Computed values

| Crystal | Symmetry | Case | Functional | Remark | Result |
|---|---|---|---|---|---|
| α-Al2O3 | R-3c | hydrogen interstitial, charge +1, atom: O with 1 H at 1.00 Å and 4 Al at 1.93 to 2.19 Å, 1.0 Å from the defect | PBEsol ΔSCF on r2SCAN geometries | such values missed their lab check; r2SCAN's shift here is over 25% off that measured for like bonds | O 1s BE shift vs. pristine crystal 2.37 eV |
| cubic In2O3 | - | gold substituting for indium, charge 0, on the In site with 6 O at 2.13 to 2.23 Å, atom: O with 3 In at 2.05 to 2.11 Å and 1 Au at 2.63 Å, 2.6 Å from the defect | r2SCAN ΔSCF | such values missed their lab check | O 1s BE shift vs. pristine crystal -0.70 eV; O 1s initial-state CLS vs. defect-free bulk -0.76 eV; screening contribution to the O 1s binding-energy shift with respect to the pristine crystal 0.06 eV |
| melt-quenched amorphous InGaZnO4 (quench rate 3 K/ps) | - | O atom (neighbours Ga at 1.82 Å (which has 4 O), Zn at 1.98 Å (5 O), Zn at 2.03 Å (4 O), In at 2.24 Å (6 O); 2.3 Å from the defect) at an O vacancy (charge +2; the missing O was bonded to 2 Ga and 2 Zn; nearest metals Ga at 2.1 Å, Zn at 2.2 Å, Zn at 2.3 Å, Ga at 2.3 Å and In at 3.4 Å) | r2SCAN ΔSCF | not checked against measurements; a learned potential made the glass; without the cell's charged background, about 0.2 eV higher per unit of positive charge | O 1s BE shift vs. mean O BE of the defect-free film 0.03 eV |
| monoclinic ZrO2 | P21/c | chlorine substituting for oxygen neighboring the oxygen self-interstitial, charge -1, on the O site with 3 Zr at 2.05 to 2.16 Å, atom: O with 3 Zr at 2.12 to 2.19 Å, 4 O at 2.39 to 2.65 Å and 1 Cl at 2.64 Å, part of the defect | HSE06 ΔSCF on r2SCAN geometries | such values missed their lab check | O 1s binding energy minus its site-averaged value in the defect-free lattice -1.14 eV |
| HfO2/SiO2/Si(001) | - | O atom (bonded to 2 Si at 1.60 to 1.73 Å with an angle of 159°; 3.3 Å from the defect's centre; at the Si/SiO2 interface at the channel's upper face) at interstitial H (charge -1; 0.4 Å into the Si from the Si/SiO2 interface at the channel's upper face) in a stack | PBEsol ΔSCF on HSE06 geometries | atoms' shifts narrowly missed their lab check; one small model of the interface | O 1s binding energy shift with respect to the average peak position within the amorphous SiO2 on top of the channel without the defect -2.12 eV; initial-state part of the O 1s shift (relative to the mean line inside the amorphous SiO2 on the channel's upper face without the defect) -0.95 eV; final-state (screening) part of the O 1s shift (relative to the mean line inside the amorphous SiO2 on the channel's upper face without the defect) -1.17 eV |
| amorphous InGaZnO4 capped with amorphous Al2O3 | - | mean line of the regular O atoms inside the amorphous Al2O3 in a stack | PBEsol ΔSCF on HSE06 geometries | one small model of the interface; the band offset between the layers probably has the wrong sign | core-level shift (CLS) of O 1s from its mean binding energy at interior sites of the amorphous InGaZnO4 0.53 eV |
| baddeleyite-type HfO2 | - | hafnium vacancy neighboring the oxygen vacancy, charge -2, on the O site with 3 Hf at 2.04 to 2.14 Å, atom: O with 2 Hf at 1.93 to 2.00 Å, 2.1 Å from the defect | r2SCAN ΔSCF | such values missed their lab check | O 1s BE shift referenced to the same crystallographic site in the pristine host -1.47 eV; O 1s binding energy minus its site-averaged value in the defect-free lattice -1.72 eV; O 1s BE shift due to initial-state effects, relative to the same lattice site in the pristine bulk -1.35 eV; final-state relaxation contribution to the O 1s BE shift from the perfect-lattice value at the same site -0.12 eV |
| a-InZnO (In:Zn = 2:1) | - | O atom (neighbours Zn at 1.99 Å (which has 4 O), In at 2.10 Å (5 O), In at 2.15 Å (5 O)), defect-free, quenched sample 1 | LAK ΔSCF on r2SCAN geometries | not checked against measurements; a learned potential made the glass | O 1s BE shift vs. mean O BE of the defect-free film -0.02 eV |
| Mo(110)-(2×1)-O (θ = 1/2, 3-fold hollow sites) | - | O atom (bonded to C, and to 2 Mo of the surface) of intact adsorbed acetone, coverage 0.89 per nm² | RPBE ΔSCF on r2SCAN+rVV10 geometries | not checked against measurements | core-level O 1s binding-energy shift (relative to O bonded to C in gaseous acetone, after adding the adsorbate-free surface's work function) -0.32 eV |
| monoclinic HfO2(001) on amorphous SiO2 | - | O atom (bonded to 1 Si at 1.69 Å and 2 Hf at 2.06 to 2.15 Å; 1.9 Å from the defect's centre; 0.2 Å into the monoclinic HfO2 from the interface) at an O vacancy (charge 0; 0.2 Å into the monoclinic HfO2 from the interface) in a stack | HSE06 ΔSCF | atoms' shifts narrowly missed their lab check; one small model of the interface | ΔE_B(O 1s) relative to the average inside defect-free monoclinic HfO2 0.48 eV |
| amorphous indium gallium zinc oxide with an atomic ratio of In:Ga:Zn = 10:1:1 | - | O atom (neighbours In at 2.15 Å (which has 6 O), In at 2.22 Å (6 O), In at 2.26 Å (6 O), In at 2.34 Å (5 O); 3.87 Å from the defect) at an O vacancy (charge +2; the missing O was bonded to 3 In and 1 Zn; nearest metals In at 2.5 Å, In at 2.5 Å, In at 2.6 Å, Zn at 2.7 Å and In at 3.3 Å) | LAK ΔSCF on r2SCAN geometries | not checked against measurements; a learned potential made the glass; without the cell's charged background, about 0.2 eV higher per unit of positive charge | O 1s BE shift vs. mean O BE of the defect-free film 0.02 eV |
| amorphous indium gallium zinc oxide with an atomic ratio of In:Ga:Zn = 4:2:3 | - | O atom (neighbours Zn at 1.89 Å (which has 4 O), Zn at 1.96 Å (4 O), In at 2.05 Å (4 O), In at 2.62 Å (6 O); 1.84 Å from the defect) at an O vacancy (charge +2; the missing O was bonded to 2 In, 1 Ga and 1 Zn; nearest metals Zn at 2.0 Å, In at 2.2 Å, Ga at 2.3 Å, In at 2.6 Å and Zn at 3.1 Å) | LAK ΔSCF on r2SCAN geometries | not checked against measurements; a learned potential made the glass; without the cell's charged background, about 0.2 eV higher per unit of positive charge | O 1s BE shift vs. mean O BE of the defect-free film 0.57 eV |